Calculated properties

DD-RSH-CAM run on B-Nb2O5 (C2/c), interstitial Si (remark: a lower state may be missing; a less sure level; this method missed its lab check on levels) finished: zero-phonon line for hole capture in charge state +3 = 3.77 eV, reorganization energy for hole capture by the q = +3 defect = 1.13 eV, mean energy of the phonons coupled to hole capture by a centre of charge +3 = 84 meV, Huang–Rhys factor S (lower bound, hole capture, q = +3) = 13.5, classical activation energy for non-radiative capture of a hole by the defect with charge +3 = 1.54 eV, luminescence band maximum for radiative capture of a hole by the defect with charge +3 = 2.64 eV